DFT results

| formula | symmetry | functional | remark | result |
|---|---|---|---|---|
| Pd2NdGe | Pnma | r²SCAN | metallic, and in good metals electrons carry most of the heat | K/G 3.14; longitudinal elastic wave velocity (v_l) 4.24 km/s; transverse sound velocity 2.01 km/s; mean sound velocity v_m 2.26 km/s; Debye temperature (Θ_D) 251 K; theoretical minimum κ_L 0.64 W/mK |
| Ni5O8 | Imm2 | r2SCAN+U | - | nearest-neighbour bond length d(Ni–O) 1.83 Å |
| Ni14FeSb | P4/mmm | r²SCAN | - | ħω_p 4.08 eV; r.m.s. Fermi speed 2.39 ×10⁵ m/s; ρλ 10.5 ×10⁻¹⁶ Ω m²; ω_p,min 4.07 eV; largest principal plasma frequency 4.08 eV; ρλ product along the best axis 10.5 ×10⁻¹⁶ Ω m² |
| C14H16N2O2 | C2/c | r2SCAN+rVV10 | - | calculated lowest direct bandgap 3.78 eV |
| Bi2Y6AsTe3 | C2/m | r2SCAN+rVV10 | - | 4d orbital population per Y atom (occupied states) 2.1; 6s orbital population per Bi atom (occupied states) 1.6; bismuth 6s band centre (filled states only, Fermi level at zero) -11.47 eV; 6p orbital population per Bi atom (occupied states) 3.9; bismuth 6p band centre (filled states only, Fermi level at zero) -2.86 eV; 4s orbital population per As atom (occupied states) 1.5 |
| Ba7As3 | P63mc | r2SCAN+rVV10 | - | bulk modulus K 20 GPa |
| Mn2Si4O11 | P-1 | r2SCAN+U | - | C44 43.7 GPa; C55 38.7 GPa; C66 57.7 GPa; C14 -12.6 GPa; C15 4.7 GPa; C16 22.8 GPa |
| Ti6SnSb | Pm-3 | r²SCAN | - | N(E_F) with SOC 1.02 per eV per atom |